Calculated properties

Task: estimate the ωB97M-V//ωB97X-D3(BJ) result for gaseous RuI⁻ (anion of: ruthenium monoiodide).
Answer: spin multiplicity of the ground state 5

Q: What does r2SCAN+rVV10 on rescaled PBEsol geometries give for the ruthenium impurity atom on the (111) facet of copper (Fm-3m, no. 225) (close-packed A step (square microfacet), unreconstructed vicinal (557) surface, terrace width 12.4 Å, one Ru per 7.6 Å of step length) (remark: not checked against measurements)?
A: The energy gain on moving from the preferred terrace site to the preferred step site (positive if more stable at the step) is 0.11 eV, the shift in step-edge energy per unit length for terrace-to-step transfer of ruthenium is -14 meV/Å, the dilute-limit Boltzmann estimate of log10(best step site occupancy/best terrace site occupancy) at 25 °C is 1.8, the dilute-limit Boltzmann estimate of log10(best step site occupancy/best terrace site occupancy) at 200 °C is 1.1 and the dilute-limit Boltzmann estimate of log10(best step site occupancy/best terrace site occupancy) at 400 °C is 0.8.

Q: What does optB88-vdW//rev-vdW-DF2 give for breaking of the H–I bond of surface-bound HI, giving H* and I*, on Ru(0001) predosed to 5.9 I per nm² (slab cell with a surface area of 1.02 nm²) (remark: not checked against measurements)?
A: The reaction energy relative to isolated adsorbed species, without coadsorbate interactions is -1.09 eV.

Task: estimate the r2SCAN meta-GGA result for an O atom (bonded to 4 Zn; 3.27 Å from the defect) at interstitial H (charge +1; as a hydroxyl; nearest metals Zn at 2.5 Å, Zn at 2.5 Å, Zn at 2.7 Å, Zn at 2.9 Å and Zn at 3.2 Å) in amorphous Ga-Zn-O with Ga:Zn = 1:2 (remark: such values missed their lab check; a learned potential made the glass; includes a lasting rearrangement of the glass).
Answer: C_Q(¹⁷O) 1.79 MHz and quadrupolar asymmetry 0.26

Task: estimate the ωB97M-V//ωB97X-D3(BJ) result for the reactant complex of the gas-phase protolysis Zn(CH3)2 + N2H4 → Zn(NH2NH)(CH3) + CH4 (singlet) (remark: not checked against measurements).
Answer: 298 K enthalpy referenced to the isolated reactants -36.8 kJ mol⁻¹

Task: estimate the r2SCAN meta-GGA result for a Zn atom (bonded to 4 O; 3.41 Å from the defect) at an O vacancy holding two H (charge 0; as two H on metals; the missing O was bonded to 2 In and 2 Zn; nearest metals Zn at 1.9 Å, In at 2.1 Å, In at 2.2 Å, Zn at 3.0 Å and Zn at 3.3 Å) in amorphous In-Zn oxide (In:Zn = 1:2) (remark: such values missed their lab check; a learned potential made the glass).
Answer: ⁶⁷Zn NQCC (C_Q) 27.2 MHz and quadrupolar asymmetry 0.66

Q: What does r2SCAN (VASP) give for Bi_P at the (111) intrinsic stacking fault in gallium phosphide (F-43m, no. 216) (charge state 0) (remark: not checked against measurements)?
A: The ΔE_seg (site adjacent to the fault plane, nearest position, negative = segregation favored) is -0.055 eV.

Q: What does HSE06-D3(BJ) on r2SCAN+rVV10 geometries give for one Cl atom on free-standing monolayer h-BN with a divacancy (remark: r2SCAN+rVV10 missed the one such barrier measured; bonds of the sheet break open; partly strain, at r2SCAN+rVV10's lattice constant)?
A: The saddle-point energy for passage through the sheet relative to the isolated atom is -3.77 eV, the energy relative to ½ Cl2 (at the transition state for passing through) is -2.45 eV and the energy relative to an adatom on the pristine sheet (at the transition state for passing through) is -3.27 eV.

Q: What does ωB97X-D3(BJ) give for the gas-phase oxidative addition RhCp(CO) + H2O → RhHCp(OH)(CO)?
A: The Hirshfeld charge on Rh in the product is 0.37 e.

Q: What does HSE06 on r2SCAN geometries give for an O atom (bonded to 1 In and 2 Ga at 1.86 to 2.17 Å) in a-InGaZnO (In:Ga:Zn = 2:2:1) (non-defective cell, melt-quench realization 8) (remark: such values missed their lab check; a learned potential made the glass)?
A: The C_Q(¹⁷O) is 5.86 MHz.

Task: estimate the TASK on r2SCAN geometries result for Si3Ge (P-4m2) with As on 0.694% of the Si sites (2.5×10²⁰ cm⁻³) (ordered alloy, periodic array of neutral dopants, site beside 2 Si and 2 Ge, at the undoped r2SCAN lattice, site symmetry mm2, no spin-orbit coupling) (remark: the same calculation in HSE06 missed its lab check; another form is close in energy, and other methods may prefer it).
Answer: theoretical band gap change of the undoped host at the same electron concentration in a jellium background -0.010 eV

Task: estimate the ωB97X-D3(BJ) result for the transition state of the gas-phase ligand exchange Ni(CH2CHCH2)2 + Si2H6 → NiH(CH2CHCH2) + CH2CHCH2SiH2SiH3 (singlet path).
Answer: r_Ni–C (breaking bond) 2.08 Å, Mayer bond order of the breaking Ni–C bond 1.01, r_Si–H (breaking bond) 2.13 Å, Mayer bond order of the breaking Si–H bond 0.18, r(Ni–H) for the bond being formed 1.47 Å and Mayer's bond order for the nascent nickel-hydrogen bond 0.66